Relaxed structures from a DFT study of Si on Ga's site at the P core of the 90° Shockley partial in GaP (F-43m)

They can include metastable forms and reference structures, such as a clean host or a free molecule. Learned potentials proposed many of the starting structures, and made any amorphous part.

The defect in the dipole's cell (Ga287P288Si, charge +1), relaxed in r2SCAN:
576
Lattice="18.8726 -18.9398 0.0166 21.1277 18.9398 -0.0294 0 0 15.4207" pbc="T T T"
Ga 21.851 -15.376 0.012
P 15.071 -13.017 0.011
P 21.751 -13.013 0.007
Ga 17.308 -12.221 0.011
P 10.56 -9.859 0.021
P 17.278 -9.856 0.008
Ga 19.51 -9.07 0.006
P 19.548 -6.705 0.005
P 26.163 -6.717 -0.001
Ga 28.377 -5.967 0.022
Ga 8.266 -5.875 0.016
Ga 21.775 -5.914 0.002
P 28.458 -3.595 0.002
P 8.175 -3.516 0.013
P 21.902 -3.547 -0.001
Ga 3.656 -2.752 0.014
Ga 17.5 -2.755 0
P 17.837 -0.405 0
Ga 1.053 0.404 0.016
Ga 7.593 0.39 0.048
P 34.079 2.696 -0.004
P 20.337 2.763 -0.004
P 13.814 2.885 -0.009
Ga 16.005 3.604 -0.001
Ga 22.575 3.565 -0.007
Ga 36.309 3.562 -0.013
P 16.074 5.948 0.006
P 22.683 5.926 -0.002
P 29.432 5.863 0.032
Ga 18.278 6.719 -0.001
Ga 24.922 6.708 0.003
Ga 31.678 6.689 0.001
P 11.666 9.047 -0.011
P 18.296 9.075 0.004
P 24.956 9.073 -0.001
Ga 13.874 9.797 0.025
Ga 20.507 9.866 -0.005
Ga 27.192 9.867 0.01
P 20.465 12.229 -0.008
P 27.165 12.236 -0.006
Ga 22.682 13.022 -0.012
P 22.563 15.383 -0.021
P 3.296 -0.399 0.066
Ga 29.412 3.475 0.089
P 13.844 12.153 0.071
Ga 30.667 -2.877 0.239
Ga 13.39 0.585 0.231
P 31.262 -0.593 0.761
Ga 11.165 0.581 1.292
P 33.323 -0.591 1.657
P 11.774 -3.428 1.788
P 10.554 2.828 1.823
P 16.324 -16.165 1.936
Ga 18.546 -15.365 1.939
P 18.43 -13.009 1.936
P 25.041 -12.983 1.913
Ga 13.916 -12.25 1.94
Ga 20.65 -12.222 1.933
P 13.912 -9.865 1.933
P 20.616 -9.862 1.93
P 27.217 -9.864 1.915
Ga 16.158 -9.067 1.937
Ga 22.83 -9.069 1.93
Ga 29.436 -9.149 1.929
P 29.428 -6.811 1.936
P 16.199 -6.695 1.94
P 22.861 -6.71 1.927
P 9.451 -6.63 1.939
Ga 18.446 -5.912 1.934
Ga 25.076 -5.938 1.925
Ga 11.713 -5.814 1.873
P 25.18 -3.574 1.916
P 4.821 -3.528 1.948
P 18.576 -3.547 1.938
Ga 33.728 -2.906 1.934
Ga 27.393 -2.821 1.931
Ga 14.127 -2.697 1.903
Ga 20.823 -2.746 1.924
P 27.708 -0.46 1.866
P 21.148 -0.392 1.906
Ga 23.408 0.41 1.857
Ga 37.76 0.421 1.902
P 4.072 2.763 1.921
P 17.044 2.76 1.927
P 23.698 2.763 1.91
Ga 32.837 3.432 1.932
Ga 25.975 3.528 1.919
Ga 6.244 3.609 1.889
Ga 19.255 3.558 1.927
Ga 12.717 3.666 1.897
P 32.796 5.834 1.917
P 19.36 5.92 1.928
P 26.054 5.9 1.924
P 12.764 5.995 1.923
Ga 8.368 6.735 1.873
Ga 14.978 6.711 1.932
Ga 21.579 6.718 1.926
P 14.983 9.058 1.949
P 21.612 9.082 1.926
P 28.336 9.067 1.938
Ga 17.181 9.851 1.925
Ga 23.839 9.876 1.925
P 17.139 12.218 1.922
P 23.809 12.242 1.92
Ga 19.344 13.005 1.916
Ga 26.041 13.047 1.924
P 19.209 15.365 1.896
Ga 21.414 16.173 1.897
P 21.104 18.534 1.905
Ga 9.441 -9.025 1.952
Ga 31.619 -6.066 2.045
Ga 7.057 -2.684 1.979
P 14.64 -0.383 1.976
Ga 4.448 0.407 1.979
Ga 16.836 0.395 1.952
Ga 28.31 6.677 1.964
P 6.732 -0.329 2.098
P 30.489 2.658 2.069
P 31.582 -3.725 2.177
Ga 29.849 0.378 2.387
P 11.318 -0.35 3.52
Ga 26.599 0.388 3.747
Ga 34.312 0.401 3.734
Ga 26.116 -9.117 3.847
P 12.816 -6.631 3.833
P 28.331 -3.771 3.849
P 21.901 -3.554 3.848
Ga 24.125 -2.766 3.841
Ga 10.758 -2.643 3.768
P 24.395 -0.407 3.819
P 36.597 -0.41 3.763
Ga 1.073 0.407 3.841
P 34.052 2.744 3.84
P 13.745 2.763 3.813
P 7.282 2.886 3.837
Ga 15.951 3.542 3.848
Ga 22.588 3.562 3.843
Ga 36.304 3.561 3.827
Ga 9.479 3.651 3.768
P 22.695 5.928 3.849
P 9.466 5.992 3.794
Ga 11.67 6.737 3.849
Ga 24.935 6.718 3.85
P 24.975 9.093 3.849
P 20.449 12.222 3.845
P 27.218 12.292 3.847
Ga 22.666 13.014 3.842
P 22.538 15.373 3.829
Ga 18.121 16.176 3.827
P 19.649 -16.173 3.865
Ga 21.858 -15.377 3.868
P 15.071 -13.019 3.863
P 21.746 -13.02 3.861
Ga 17.308 -12.224 3.862
Ga 23.951 -12.231 3.855
P 10.561 -9.866 3.872
P 17.281 -9.862 3.86
P 23.908 -9.877 3.855
Ga 19.512 -9.074 3.858
Ga 12.796 -9.023 3.854
P 26.116 -6.774 3.854
P 19.552 -6.711 3.856
Ga 28.333 -6.094 3.863
Ga 15.084 -5.871 3.865
Ga 21.776 -5.915 3.853
Ga 8.338 -5.77 3.873
P 34.837 -3.618 3.866
P 15.184 -3.502 3.873
P 8.356 -3.358 3.875
Ga 3.626 -2.763 3.862
Ga 17.476 -2.738 3.864
P 3.296 -0.405 3.862
P 17.833 -0.39 3.913
Ga 13.529 0.384 3.886
Ga 20.085 0.406 3.865
P 27.074 2.717 3.871
P 20.349 2.765 3.851
P 16.045 5.906 3.858
P 29.427 5.862 3.919
Ga 18.253 6.7 3.851
Ga 31.68 6.679 3.855
P 11.663 9.075 3.856
P 18.279 9.063 3.851
Ga 13.881 9.796 3.885
Ga 20.491 9.859 3.851
Ga 27.217 9.904 3.858
P 13.866 12.135 3.926
Ga 16.041 12.962 3.865
Ga 29.396 3.476 3.987
Ga 30.439 -2.918 4.109
Ga 7.727 0.578 4.098
P 29.877 -0.611 4.648
Ga 9.947 0.573 5.163
P 27.802 -0.604 5.513
P 33.418 -0.462 5.695
Ga 37.734 0.409 5.703
P 10.521 2.82 5.679
Ga 12.723 3.57 5.747
Ga 8.372 6.727 5.737
P 21.116 18.543 5.734
P 16.303 -16.173 5.786
Ga 18.532 -15.376 5.791
P 18.422 -13.017 5.792
P 25.039 -12.983 5.795
Ga 13.95 -12.208 5.791
Ga 20.643 -12.23 5.79
P 20.608 -9.869 5.788
P 27.219 -9.866 5.775
P 13.929 -9.838 5.779
Ga 16.172 -9.057 5.786
Ga 22.821 -9.079 5.781
Ga 29.432 -9.127 5.801
Ga 9.442 -9.03 5.801
P 29.428 -6.786 5.809
P 16.212 -6.693 5.78
P 22.846 -6.722 5.783
P 9.451 -6.635 5.798
Ga 25.061 -5.964 5.782
Ga 18.456 -5.912 5.783
Ga 11.709 -5.817 5.78
P 4.791 -3.554 5.785
P 18.588 -3.552 5.779
P 25.135 -3.609 5.78
P 11.762 -3.426 5.778
Ga 27.341 -2.912 5.759
Ga 20.834 -2.751 5.779
Ga 33.727 -2.825 5.791
Ga 7.015 -2.699 5.783
Ga 14.086 -2.677 5.822
P 21.159 -0.398 5.785
Ga 4.292 0.398 5.82
Ga 16.684 0.404 5.832
Ga 23.386 0.419 5.765
P 4.065 2.766 5.783
P 17.024 2.758 5.781
P 23.682 2.771 5.778
Ga 6.246 3.608 5.787
Ga 19.248 3.551 5.774
Ga 25.943 3.555 5.773
Ga 32.919 3.55 5.807
P 12.752 5.928 5.762
P 19.353 5.919 5.779
P 26.044 5.92 5.784
P 32.845 5.914 5.782
Ga 14.96 6.688 5.788
Ga 21.576 6.711 5.775
Ga 28.296 6.704 5.82
P 14.977 9.04 5.807
P 21.606 9.076 5.777
P 28.33 9.084 5.793
Ga 17.18 9.831 5.783
Ga 23.834 9.865 5.776
P 17.149 12.187 5.782
P 23.797 12.229 5.77
Ga 19.342 13.01 5.773
Ga 26.027 13.028 5.768
P 19.225 15.374 5.759
Ga 21.423 16.18 5.76
Ga 31.63 -6.05 5.863
P 31.605 -3.706 5.948
P 6.478 -0.384 5.856
P 14.39 -0.325 5.941
P 30.685 2.709 5.927
Ga 31.281 0.418 6.229
P 9.794 -0.375 7.371
Ga 10.402 -2.668 7.615
P 24.548 -0.405 7.632
Ga 26.847 0.393 7.583
Ga 34.538 0.383 7.569
Ga 9.495 3.622 7.623
P 19.641 -16.175 7.721
Ga 21.849 -15.377 7.722
P 15.075 -13.009 7.721
P 21.75 -13.015 7.718
Ga 17.309 -12.217 7.722
Ga 23.947 -12.192 7.71
P 10.561 -9.858 7.733
P 17.279 -9.853 7.718
P 23.921 -9.841 7.71
Ga 19.511 -9.068 7.716
Ga 26.136 -9.077 7.701
Ga 12.804 -9.048 7.71
P 12.844 -6.671 7.688
P 19.549 -6.704 7.716
P 26.158 -6.72 7.711
Ga 28.371 -5.967 7.727
Ga 8.265 -5.876 7.726
Ga 15.104 -5.898 7.711
Ga 21.776 -5.914 7.713
P 28.437 -3.596 7.724
P 34.83 -3.644 7.717
P 8.173 -3.516 7.722
P 15.232 -3.539 7.705
P 21.904 -3.547 7.711
Ga 3.648 -2.753 7.726
Ga 17.501 -2.754 7.71
Ga 24.133 -2.754 7.705
P 17.838 -0.405 7.71
P 36.737 -0.417 7.659
Ga 1.052 0.402 7.725
Ga 20.066 0.407 7.693
P 27.11 2.737 7.676
P 34.08 2.719 7.716
P 7.333 2.773 7.693
P 20.337 2.764 7.705
P 13.814 2.885 7.702
Ga 16.005 3.605 7.709
Ga 22.575 3.566 7.703
Ga 36.309 3.571 7.699
P 16.073 5.949 7.715
P 22.682 5.926 7.707
P 29.431 5.869 7.744
P 9.462 5.964 7.659
Ga 11.672 6.703 7.687
Ga 18.275 6.727 7.71
Ga 24.921 6.708 7.712
Ga 31.679 6.69 7.713
P 11.666 9.044 7.698
P 18.29 9.085 7.716
P 24.954 9.074 7.708
Ga 13.873 9.804 7.734
Ga 20.502 9.871 7.706
Ga 27.191 9.868 7.72
P 20.457 12.234 7.703
P 27.163 12.236 7.704
Ga 16.041 12.946 7.705
Ga 22.675 13.024 7.7
P 22.552 15.384 7.693
Ga 18.12 16.157 7.691
P 3.294 -0.4 7.778
Ga 7.592 0.389 7.758
Ga 29.411 3.483 7.798
P 13.849 12.154 7.775
Ga 30.652 -2.891 7.925
Ga 13.39 0.585 7.941
P 31.255 -0.599 8.457
Ga 11.165 0.581 9.002
P 33.322 -0.594 9.346
P 11.774 -3.428 9.498
P 10.554 2.827 9.534
P 16.323 -16.167 9.646
Ga 18.545 -15.366 9.65
P 18.43 -13.01 9.646
P 25.041 -12.983 9.623
Ga 20.65 -12.223 9.644
P 13.911 -9.866 9.644
P 20.615 -9.862 9.641
P 27.217 -9.864 9.624
Ga 16.158 -9.067 9.648
Ga 22.829 -9.069 9.641
Ga 29.436 -9.15 9.636
P 29.427 -6.812 9.642
P 22.86 -6.71 9.639
P 9.451 -6.63 9.649
Ga 18.446 -5.912 9.645
Ga 25.075 -5.938 9.636
Ga 11.713 -5.814 9.584
P 25.176 -3.574 9.635
P 18.576 -3.547 9.648
Ga 33.728 -2.907 9.647
Ga 27.388 -2.822 9.65
Ga 14.127 -2.697 9.613
Ga 20.822 -2.746 9.635
P 27.707 -0.46 9.578
P 21.148 -0.392 9.616
Ga 23.409 0.41 9.567
Ga 37.759 0.42 9.596
P 4.072 2.763 9.631
P 17.044 2.76 9.636
P 23.698 2.763 9.62
Ga 32.838 3.429 9.648
Ga 25.974 3.528 9.628
Ga 6.243 3.608 9.599
Ga 19.255 3.558 9.636
Ga 12.716 3.665 9.608
P 32.796 5.833 9.634
P 19.36 5.92 9.635
P 26.054 5.901 9.634
P 12.764 5.995 9.634
Ga 8.368 6.735 9.582
Ga 14.979 6.71 9.642
Ga 21.579 6.718 9.636
P 21.612 9.082 9.634
P 28.335 9.068 9.649
Ga 17.181 9.85 9.648
Ga 23.839 9.876 9.635
P 23.809 12.242 9.629
Ga 19.344 13.004 9.634
Ga 26.041 13.047 9.634
P 19.207 15.364 9.631
Ga 21.412 16.172 9.622
P 21.103 18.533 9.616
Ga 13.916 -12.25 9.65
Ga 9.441 -9.025 9.663
P 16.199 -6.695 9.651
Ga 31.619 -6.068 9.739
P 4.821 -3.528 9.658
Ga 7.057 -2.684 9.689
P 14.64 -0.383 9.687
Ga 4.448 0.407 9.688
Ga 16.836 0.395 9.661
Ga 28.309 6.678 9.676
P 14.983 9.057 9.657
P 17.139 12.217 9.651
P 6.732 -0.329 9.809
P 30.488 2.659 9.776
P 31.581 -3.726 9.873
Ga 29.853 0.377 10.077
P 11.318 -0.35 11.231
Ga 34.31 0.363 11.413
P 12.816 -6.632 11.544
Ga 10.759 -2.643 11.478
P 24.395 -0.406 11.53
P 36.602 -0.407 11.47
Ga 1.075 0.408 11.55
Ga 26.599 0.389 11.456
P 13.745 2.763 11.523
P 7.282 2.887 11.547
Ga 36.298 3.547 11.538
Ga 9.48 3.652 11.478
P 9.466 5.993 11.504
P 22.549 15.372 11.543
P 19.652 -16.172 11.575
Ga 21.86 -15.376 11.578
P 15.066 -13.03 11.573
P 21.748 -13.019 11.572
Ga 17.304 -12.23 11.572
Ga 23.952 -12.229 11.565
P 10.56 -9.867 11.584
P 17.279 -9.866 11.57
P 23.911 -9.876 11.566
Ga 19.51 -9.076 11.569
Ga 26.118 -9.115 11.557
Ga 12.795 -9.024 11.564
P 26.12 -6.772 11.565
P 19.55 -6.713 11.567
Ga 28.337 -6.094 11.568
Ga 15.084 -5.872 11.576
Ga 21.774 -5.916 11.564
Ga 8.339 -5.769 11.582
P 28.347 -3.771 11.568
P 21.897 -3.554 11.56
P 15.183 -3.503 11.584
P 8.357 -3.358 11.584
Ga 3.634 -2.762 11.574
Ga 24.12 -2.764 11.555
Ga 17.474 -2.738 11.573
P 3.298 -0.404 11.573
P 17.832 -0.39 11.623
Ga 13.529 0.383 11.596
Ga 20.085 0.405 11.574
P 27.073 2.718 11.582
P 34.046 2.71 11.56
P 20.349 2.764 11.56
Ga 15.951 3.54 11.558
Ga 22.588 3.561 11.552
P 16.046 5.904 11.568
P 22.695 5.927 11.558
P 29.427 5.858 11.631
Ga 11.671 6.737 11.559
Ga 18.256 6.691 11.563
Ga 24.935 6.718 11.56
Ga 31.679 6.678 11.566
P 11.663 9.076 11.565
P 18.285 9.053 11.564
P 24.976 9.092 11.559
Ga 13.883 9.785 11.593
Ga 20.496 9.853 11.562
Ga 27.218 9.904 11.569
P 13.863 12.13 11.627
P 20.457 12.216 11.556
P 27.219 12.292 11.557
Ga 16.037 12.942 11.596
Ga 22.673 13.012 11.554
Ga 18.122 16.188 11.56
P 34.797 -3.597 11.653
Ga 29.395 3.47 11.694
Ga 30.456 -2.903 11.788
Ga 7.728 0.579 11.808
P 29.878 -0.612 12.348
Ga 9.948 0.573 12.873
P 27.806 -0.602 13.223
P 33.438 -0.542 13.408
Ga 37.739 0.413 13.411
P 10.521 2.82 13.389
Ga 8.376 6.733 13.448
P 21.119 18.544 13.443
P 16.307 -16.173 13.495
Ga 18.537 -15.375 13.501
P 18.422 -13.017 13.502
P 25.043 -12.979 13.505
Ga 13.949 -12.215 13.5
Ga 20.644 -12.23 13.5
P 20.608 -9.869 13.498
P 27.226 -9.857 13.485
P 13.927 -9.843 13.489
Ga 16.17 -9.06 13.496
Ga 22.822 -9.078 13.491
Ga 29.441 -9.118 13.511
Ga 9.441 -9.029 13.511
P 29.438 -6.769 13.519
P 16.21 -6.695 13.49
P 22.848 -6.721 13.494
P 9.45 -6.635 13.508
Ga 25.063 -5.963 13.492
Ga 18.454 -5.913 13.494
Ga 11.709 -5.817 13.49
P 4.798 -3.554 13.495
P 18.585 -3.553 13.49
P 25.14 -3.608 13.491
P 11.761 -3.427 13.488
Ga 27.345 -2.909 13.468
Ga 20.83 -2.751 13.49
Si 33.711 -2.837 13.506
Ga 7.02 -2.698 13.493
Ga 14.085 -2.677 13.533
P 21.158 -0.398 13.496
Ga 4.294 0.4 13.531
Ga 16.684 0.402 13.543
Ga 23.384 0.421 13.475
P 4.068 2.768 13.493
P 17.024 2.757 13.492
P 23.681 2.772 13.488
Ga 19.249 3.546 13.485
Ga 32.917 3.541 13.516
Ga 6.248 3.611 13.497
Ga 12.724 3.57 13.458
Ga 25.942 3.556 13.484
P 12.752 5.928 13.472
P 19.356 5.913 13.49
P 26.043 5.92 13.495
P 32.843 5.905 13.492
Ga 14.961 6.684 13.498
Ga 21.578 6.707 13.485
Ga 28.295 6.702 13.531
P 14.978 9.037 13.518
P 21.611 9.072 13.488
P 28.33 9.083 13.504
Ga 17.185 9.814 13.494
Ga 23.838 9.862 13.486
P 17.162 12.175 13.493
P 23.803 12.227 13.48
Ga 19.355 13.002 13.483
Ga 26.032 13.028 13.479
P 19.237 15.368 13.468
Ga 21.437 16.182 13.469
Ga 31.651 -6.066 13.57
P 6.48 -0.383 13.566
P 30.69 2.69 13.637
P 31.653 -3.684 13.652
P 14.389 -0.326 13.652
Ga 31.265 0.388 13.955
P 9.794 -0.375 15.081
Ga 10.403 -2.667 15.327
P 24.547 -0.405 15.341
Ga 26.844 0.394 15.297
Ga 34.545 0.358 15.303
Ga 9.495 3.623 15.333
P 19.643 -16.173 15.431
Ga 23.949 -12.19 15.42
P 23.924 -9.839 15.42
Ga 26.14 -9.074 15.412
Ga 12.804 -9.049 15.42
P 12.843 -6.672 15.398
Ga 15.103 -5.899 15.421
P 34.796 -3.62 15.354
P 15.231 -3.539 15.416
Ga 24.13 -2.753 15.413
P 36.748 -0.412 15.371
Ga 20.066 0.407 15.405
P 27.11 2.737 15.386
P 7.334 2.774 15.403
P 9.463 5.966 15.369
Ga 11.673 6.704 15.398
Ga 16.034 12.928 15.394
Ga 18.128 16.169 15.378
